First-principles data

Ag1 Cd2 Ga1 Se4 (space group I-42m), cobalt substitutional on gallium (Co(Ga)), under the most favorable growth conditions for the defect
functional: r2SCAN+rVV10 with HSE06 band edges
formation energy at the VBM for charge state +2: 1.21 eV
formation energy at the VBM for charge state 0: 0.90 eV
formation energy at the VBM for charge state -1: 1.49 eV

orthorhombic dicalcium silicide, lithium substitutional on calcium (Li(Ca)), 4c site (0.15, 0.25, 0.58)
functional: DD-RSH-CAM
acceptor ionization energy (0/1−): 0.01 eV
(0/1−) charge transition level below the CBM: 0.66 eV

gittinsite (CaZrSi2O7), nitrogen substitutional on oxygen (N(O)), Wyckoff site 2b, x = 0, y = 0.23, z = 0.5
functional: DD-RSH-CAM
(1+/0) charge transition level above the VBM: 2.77 eV
donor ionization energy (1+/0): 5.92 eV
acceptor ionization energy (0/1−): 4.05 eV
(0/1−) charge transition level below the CBM: 4.64 eV

MnCo3Ga2 (space group P-3m1), (10-10) surface, ending in MnCo2Ga over Co2Ga2
functional: DFT (r2SCAN)
workfunction: 4.47 eV

B6 Ba7 O18 Zr1 (space group R-3), oxygen-site vacancy (V(O)), 18f position, fractional coordinates 0.04, 0.87, 0.17, synthesis conditions most favouring the defect
functional: r2SCAN with HSE06 band edges
formation energy at the VBM for charge state +2: -4.49 eV
formation energy at the VBM for charge state +1: -1.65 eV
formation energy at the VBM for charge state 0: 1.79 eV
formation energy at the VBM for charge state -1: 7.01 eV
formation energy at the VBM for charge state -2: 12.60 eV

As1 Cd1 In1 S1 (01-18) (space group R3m), outermost layer As1 Cd1 In1 S1, subsurface As1 Cd1 In1 S1, from the bulk band edges
functional: r2SCAN+rVV10
electron affinity χ: 4.89 eV

2H-molybdenum(IV) sulfide, iron substitutional on molybdenum (Fe(Mo))
functional: r2SCAN+rVV10 with HSE06 band edges
(1+/0) charge transition level above the VBM: 0.18 eV
donor ionization energy (1+/0): 1.30 eV
acceptor ionization energy (0/1−): 0.74 eV
(0/1−) charge transition level below the CBM: 0.73 eV
(1−/2−) charge transition level above the VBM: 1.23 eV
(1−/2−) charge transition level below the CBM: 0.25 eV

Cd2 Na14 O9 (space group P-3), sodium self-interstitial (Na(i))
functional: hybrid DFT (HSE06)
(1+/0) charge transition level above the VBM: 2.79 eV
donor ionization energy (1+/0): 0.09 eV

Hg1 Mg1 O2 (space group R-3m), mercury self-interstitial (Hg(i)), equilibrated with the crystal's decomposition phases
functional: r2SCAN with HSE06 band edges
formation energy with the Fermi level at midgap: 4.60 eV

Au3SnP7 (space group P21/m), Sn vacancy, in the growth that favours it most
functional: r2SCAN with HSE06 band edges
remark: further charges may be stable
formation energy at the VBM for charge state 0: 3.23 eV
formation energy at the VBM for charge state -1: 3.25 eV
formation energy at the VBM for charge state -2: 3.32 eV
formation energy at the VBM for charge state -3: 3.49 eV
formation energy at the VBM for charge state -4: 3.88 eV

Al1 As1 Ga2 Se3 (010) (space group Cm), outermost layer Al1 As1 Ga2 Se3, subsurface Al1 As1 Ga2 Se3
functional: r2SCAN+rVV10
shift of the outer Al atoms toward the vacuum, relative to the slab midplane: -0.45 Å
shift of the outer As atoms toward the vacuum, relative to the slab midplane: 0.28 Å

La1 P3 Si1 (space group P21/c), sulfur substitutional on phosphorus (S(P)), 4e position (0.32, 0.71, 0.74), grown under conditions most conducive to this defect
functional: r2SCAN with HSE06 band edges
formation energy at the VBM for charge state +1: -0.14 eV
formation energy at the VBM for charge state 0: 1.12 eV
formation energy at the VBM for charge state -1: 2.82 eV